Simulation summary

cubic Pt₂Nb (space group Fd3̄m, no. 227)
functional: HSE
compression modulus: 268 GPa

Ti3Ni4 (space group I4/mmm), on the lattice of Ti3Pd4
functional: GGA-PBEsol
compression modulus: 55 GPa

hexagonal Ni₂Pd₃Ba (space group P6/mmm, no. 191)
functional: r²SCAN
compression modulus: 116 GPa

monoclinic RuBaO₃ (space group P2₁/m, no. 11)
functional: r²SCAN
compression modulus: 130 GPa

monoclinic Co₃Fe₃Mn₂Hf₄ (space group C2/m, no. 12)
functional: GGA-PBEsol
compression modulus: 170 GPa

orthorhombic CSe₂ (space group Cmce, no. 64), at 4 gigapascals
functional: HSE06+D3(BJ)
compression modulus: 26 GPa

tetragonal SnPbGa₂Rb₂ (space group P4mm, no. 99)
functional: MACE-MPA-0 (machine-learned potential)
compression modulus: 14 GPa

CaCoAgSi2 (space group I-4m2), on the lattice of CaCoCuSi2
functional: r²SCAN
compression modulus: 152 GPa

tetragonal Be₄RbAs₃ (space group P4/mmm, no. 123), keeping the CsBe₄As₃ lattice
functional: DFT-LDA
compression modulus: 43 GPa

rhombohedral Rh₃ReCa₂ (space group R3̄m, no. 166)
functional: SevenNet-0 (machine-learned potential)
compression modulus: 133 GPa

tetragonal CdMgSrSi₂ (space group P4₂/mmc, no. 131)
functional: r²SCAN
compression modulus: 59 GPa

cubic Ru₃Ge (space group Fm3̄m, no. 225)
functional: r²SCAN
remark: doubtful: the cell is unstable against strain in DFT
compression modulus: 227 GPa

cubic Mg₄Se₃S (space group P4̄3m, no. 215)
functional: GGA-PBEsol
compression modulus: 50 GPa

wurtzite CdSe (space group P6₃mc, no. 186)
functional: r2SCAN+D3(BJ)
compression modulus: 54 GPa
observed: bulk modulus 53 GPa

orthorhombic Pt₂Nb₃Hf₃ (space group Pmm2, no. 25), keeping the Ta₃Nb₃Pt₂ lattice
functional: GGA-PBEsol
compression modulus: 240 GPa

tetragonal PdCoFe₂ (space group I4/mmm, no. 139)
functional: PET-OMat-S (machine-learned potential)
compression modulus: 141 GPa

BaTa4O6 (space group P4/mmm)
functional: MACE-MPA-0 (machine-learned potential)
compression modulus: 192 GPa

cubic PdCs₂F₆ (space group Fm3̄m, no. 225), keeping the Fr₂PdF₆ lattice
functional: r²SCAN
compression modulus: 13 GPa

trigonal Al₆AuNiPt₂ (space group P3m1, no. 156)
functional: MACE-MPA-0 (machine-learned potential)
compression modulus: 144 GPa

Fe2CoNiB4 (space group Amm2)
functional: PET-OMat-S (machine-learned potential)
compression modulus: 271 GPa

orthorhombic AgHg₂Sb (space group Amm2, no. 38)
functional: PET-MAD-S 1.6 (machine-learned potential)
remark: doubtful
compression modulus: 42 GPa

orthorhombic ZrLi₂Rb₂Te₄ (space group C222, no. 21)
functional: GGA-PBEsol
compression modulus: 14 GPa

cubic SnCuPtSc (space group F4̄3m, no. 216)
functional: PET-OMat-S (machine-learned potential)
compression modulus: 121 GPa

Co3Ag4Cu (space group P2/m)
functional: PET-OMat-S (machine-learned potential)
compression modulus: 116 GPa

SnS2 (space group R-3m)
functional: r2SCAN+rVV10
compression modulus: 36 GPa
observed: SnS2 (berndtite, P-3m1): bulk modulus 29 GPa (single crystal, isothermal, linear P-V fit to 5 GPa, static compression)

cubic InFeRuTa (space group F4̄3m, no. 216)
functional: r²SCAN
compression modulus: 228 GPa

Cu4In3Sn2Sb (space group P3m1)
functional: SevenNet-l3i5 (machine-learned potential)
compression modulus: 63 GPa

ZrHfSnSe6 (space group P3m1)
functional: r2SCAN+rVV10
compression modulus: 34 GPa

orthorhombic Ga₂CuHf (space group Cmcm, no. 63)
functional: PET-MAD-S 1.6 (machine-learned potential)
compression modulus: 122 GPa

Ti4InPbN2 (space group P-6m2)
functional: PET-MAD-S 1.6 (machine-learned potential)
compression modulus: 113 GPa

NiGeO3 (space group R-3), R-3 order with 62% unlike pairs
functional: GGA-PBEsol
remark: not the ground state
compression modulus: 192 GPa

trigonal Cu₃NiCo₂ (space group P3m1, no. 156)
functional: MACE-MPA-0 (machine-learned potential)
compression modulus: 159 GPa